DFT results

Calculations on a CrN4Ti3(11-20) slab [R-3m] (7.4 Å slab) with HSE06 yield a total magnetic moment per atom of 0.41 μ_B/atom.

With PBEsol, we obtain for CoLa2Pt6Rh3 [C2/m] (remark: not the ground state) a total magnetic moment per atom of 0.11 μ_B/atom.

Calculations on AlCo2Ru [Fm-3m] with LDA yield a total magnetic moment per atom of 0.92 μ_B/atom.

With PBEsol, we obtain for As3Fe2Zr4 [Amm2] a total magnetic moment per atom of 0.30 μ_B/atom.